DFT results

- clean (110)-oriented GaAs surface, reaction GaCH3(g) → GaCH3* (adsorption of a growth species), in-plane supercell area 1.35 nm²: HSE06-D3(BJ)//r2SCAN+rVV10 (remark: not checked against measurements) adsorption energy E(surface + adsorbate) − E(surface) − E(free adsorbate) -1.96 eV